Simulation summary

orthorhombic SrV₂O₆ (C222), p-type transport by HSE06 + spin-orbit coupling (remark: The holes are so heavy that they may hop rather than move in bands, which the calculation assumes) => Seebeck coefficient at 900 K (doping 1e+18 per cm³) 824 μV/K, Seebeck coefficient at 900 K (doping 1e+19 per cm³) 626 μV/K, Seebeck coefficient at 900 K (doping 1e+20 per cm³) 428 μV/K, Seebeck coefficient at 900 K (doping 1e+21 per cm³) 232 μV/K
cubic BaIrP (P2₁3) by DFT-r2SCAN => plasma energy 2.4 eV, root mean square Fermi speed 0.42 ×10⁶ m/s, coupling weighted logarithmic mean phonon energy 18 meV, coupling weighted root mean square phonon energy 26 meV, lambda times mean square phonon energy 190 meV², phonon energy below which half of lambda lies 17 meV
triclinic Cu₂InAlSe₂S₂ (P1), at 300 K by DFT-r2SCAN => cubic forces at classical thermal displacements percent of harmonic 21, four phonon percent of heat carrying phonons scattering 12, tunnelling percent of conductivity 2
monoclinic InIrO₄ (P2₁/c) by DFT-r2SCAN => rms displacement along one axis at 298 K (In) 0.068 Å, rms displacement along one axis at 298 K (Ir) 0.049 Å, rms displacement along one axis at 298 K (O) 0.074 Å
TeSe2 (C2) by HSE06 + spin-orbit coupling => undoped carriers of each sign (600 K) 1.3e+15 per cm³, undoped carriers of each sign (900 K) 1e+17 per cm³
hexagonal Ba₃SbBO₃ (P6₃/mmc) by r2SCAN+rVV10 => rms displacement along one axis at 298 K (Ba) 0.100 Å, rms displacement along one axis at 298 K (Sb) 0.102 Å, rms displacement along one axis at 298 K (B) 0.088 Å, rms displacement along one axis at 298 K (O) 0.105 Å
AlSb (P42/mnm), electrons by HSE06 + spin-orbit coupling => Seebeck coefficient at 300 K (doping 1e+18 per cm³) -370 μV/K, Seebeck coefficient at 300 K (doping 1e+19 per cm³) -183 μV/K, Seebeck coefficient at 300 K (doping 1e+20 per cm³) -68 μV/K, Seebeck coefficient at 300 K (doping 1e+21 per cm³) -40 μV/K
weberite-type Ho₃TaO₇ by DFT-HSE06 => electronic permittivity 3.98, refractive index 1.99, birefringence 0.042, reflectance below the gap 0.110, electronic polarisability 17.1 Å³ per formula unit
hexagonal LiCaPb (P-6m2) by DFT-r2SCAN => phonon energy below which half of the resistivity at 77 K lies 7.7 meV
monoclinic BaV(PO₄)₂ (C2/m) by r2SCAN+U => formation energy -2.81 eV per atom
AlB2-type TiB2 (P6/mmm), electrons by r2SCAN + spin-orbit coupling (remark: The undoped crystal's own electrons and holes change the coefficient by 10 μV/K or more up to 10²¹ per cm³ at 300 K, up to 10²¹ at 600 K and up to 10²¹ at 900 K, and the second set's often at heavier doping and lower temperature too. Those values hang on the overlap, and on giving electrons and holes the same relaxation time. r2SCAN can close a real gap) => Seebeck coefficient at 300 K (doping 1e+18 per cm³) -18 μV/K, Seebeck coefficient at 300 K (doping 1e+19 per cm³) -18 μV/K, Seebeck coefficient at 300 K (doping 1e+20 per cm³) -17 μV/K, Seebeck coefficient at 300 K (doping 1e+21 per cm³) -16 μV/K
monoclinic Al₂V₂O₇ (C2/c), at 600 K by r2SCAN+U => lattice thermal conductivity within one 100 nm grain (a) 3.0 W/(m K), lattice thermal conductivity within one 100 nm grain (b) 2.8 W/(m K), lattice thermal conductivity within one 100 nm grain (c) 2.7 W/(m K)